Ge(111) with a full top-site H termination (one H per top Ge atom) after adsorbing 2.4 HCl per nm², removal of one surface atom as GeH3(g), surface area of 1.25 nm² per cell by RPBE//r2SCAN+rVV10 (remark: not checked against measurements; a rebuilt layer, which a real surface needn't reach; an upper bound) => E_removal (easiest site found, any ligands from the surface) 2.30 eV